Simulation summary

Crystal	System	Theory	Remark	¹¹⁵In NMR quadrupolar coupling parameter C_Q [MHz]
amorphous InGaZnO4 of low density (5.53 g/cm³)	In atom (bonded to 5 O; to 6 O without the defect; 2.38 Å from the defect) at an O vacancy (charge +2; the missing O was bonded to 2 In and 1 Zn; nearest metals In at 2.2 Å, In at 2.4 Å, Zn at 2.6 Å, Zn at 3.7 Å and Zn at 3.7 Å)	LAK on r2SCAN geometries	such values missed their lab check, which had only other elements; a learned potential made the glass	-236